Calculated properties

Task: estimate the r2SCAN result for orthorhombic Ni3Co4 [Immm].
Answer: unscreened plasma energy of the conduction electrons 6.97 eV, minimum unscreened plasma energy over polarizations 6.52 eV, lowest bulk plasmon energy 11.99 eV, LSPR quality factor −ε′/ε″ (λ = 633 nm) 0.40, solar-weighted absorptance of an optically thick sample 29 % and light transmittance τv of a 10 nm layer 19 %

Task: estimate the r2SCAN+rVV10 result for monoclinic Bi3Ni [P21/m].
Answer: unscreened plasma energy of the conduction electrons 5.21 eV, minimum unscreened plasma energy over polarizations 3.59 eV, lowest bulk plasmon energy 15.04 eV, LSPR quality factor −ε′/ε″ (λ = 633 nm) 0.24, solar-weighted absorptance of an optically thick sample 34 % and light transmittance τv of a 10 nm layer 18 %